According to r2SCAN, Al1 Be1 F5 [C2/c, No. 15] (temperature: 300) has a lattice thermal conductivity in its best direction at 300 K by the Boltzmann equation in r2SCAN of 11.51 W/(m K), a mean lattice thermal conductivity with one isotope of each element at 300 K by the Boltzmann equation in r2SCAN of 8.31 W/(m K), a share of the heat-carrying phonons' scattering that is by four-phonon collisions at 300 K by the Boltzmann equation in r2SCAN of 11.6 %, a free path beyond which half of the heat is carried at 300 K by the Boltzmann equation in r2SCAN of 10.3 nm, a lattice thermal conductivity along a at 300 K by the Boltzmann equation in r2SCAN of 11.04 W/(m K) and a lattice thermal conductivity along b at 300 K by the Boltzmann equation in r2SCAN of 4.60 W/(m K).
At the r2SCAN level, Be1 O3 Si1 [R-3c, No. 167] (temperature: 300, grain: 20) shows a lattice thermal conductivity in its best direction at 300 K by the Boltzmann equation in r2SCAN of 14.74 W/(m K), a mean lattice thermal conductivity with one isotope of each element at 300 K by the Boltzmann equation in r2SCAN of 13.83 W/(m K), a share of the heat-carrying phonons' scattering that is by four-phonon collisions at 300 K by the Boltzmann equation in r2SCAN of 15.7 %, a free path beyond which half of the heat is carried at 300 K by the Boltzmann equation in r2SCAN of 8.0 nm, a lattice thermal conductivity along a at 300 K by the Boltzmann equation in r2SCAN of 13.31 W/(m K) and a lattice thermal conductivity along b at 300 K by the Boltzmann equation in r2SCAN of 13.31 W/(m K).
According to r2SCAN+rVV10, Mg1 S4 Zn3 [P-43m, No. 215] (temperature: 300) has a lattice thermal conductivity in its best direction at 300 K by the Boltzmann equation in r2SCAN of 20.84 W/(m K), a mean lattice thermal conductivity with one isotope of each element at 300 K by the Boltzmann equation in r2SCAN of 21.81 W/(m K), a share of the heat-carrying phonons' scattering that is by four-phonon collisions at 300 K by the Boltzmann equation in r2SCAN of 13.9 %, a free path beyond which half of the heat is carried at 300 K by the Boltzmann equation in r2SCAN of 284.2 nm, a lattice thermal conductivity along a at 300 K by the Boltzmann equation in r2SCAN of 20.84 W/(m K) and a lattice thermal conductivity along b at 300 K by the Boltzmann equation in r2SCAN of 20.84 W/(m K).
According to r2SCAN, O6 Sn2 Ti1 [P42/mnm, No. 136] (temperature: 300) has a lattice thermal conductivity in its best direction at 300 K by the Boltzmann equation in r2SCAN of 20.91 W/(m K), a mean lattice thermal conductivity with one isotope of each element at 300 K by the Boltzmann equation in r2SCAN of 19.21 W/(m K), a share of the heat-carrying phonons' scattering that is by four-phonon collisions at 300 K by the Boltzmann equation in r2SCAN of 3.8 %, a free path beyond which half of the heat is carried at 300 K by the Boltzmann equation in r2SCAN of 62.8 nm, a lattice thermal conductivity along a at 300 K by the Boltzmann equation in r2SCAN of 17.59 W/(m K) and a lattice thermal conductivity along b at 300 K by the Boltzmann equation in r2SCAN of 17.59 W/(m K).